Calculated properties

HSE06+D3 gives Rb2ZrF6 (P-3m1) a theoretical bandgap of 9.25 eV.